First-principles data

compound  symmetry  case  method  isotropic ¹⁴N hfcc [MHz]  dipolar hyperfine coupling T of ¹⁴N (A∥ = A_iso + 2T) [MHz]  ¹⁴N nuclear quadrupole coupling constant [MHz]  spin-up minus spin-down electron count in the atom's Voronoi cell [electrons]  s contribution to the site's PAW-sphere spin magnetisation [electrons]  net p-electron spin within the atom's projector augmented-wave sphere [electrons]
wurtzite AlN  P63mc  Co on Al's site, charge -1, spin 3/2, about C3v symmetry, nucleus: N with 4 Al at 1.89 to 1.90 Å, 3.09 Å from the atom with the most spin  HSE06  0.65  0.30  -0.02  0.009  0.001  0.005